Compound, Space group, System, Method, Remark, ²⁹Si isotropic hyperfine coupling constant [MHz], b(²⁹Si) (A∥ = a + 2b) [MHz]
4H-SiC, P6₃mc, "Cl–Si complex (Cl_C–Si_C), 4H polytype, charge +2, spin 1/2, on the hexagonal site of C and the quasi-cubic site of C, about Cs symmetry, nucleus: Si with 3 C at 1.84 Å, 1 Cl at 2.54 Å and 3 Si at 2.62 to 2.64 Å, with the most spin", DFT-HSE06, the isotropic part lacks core polarization, -145, -48.6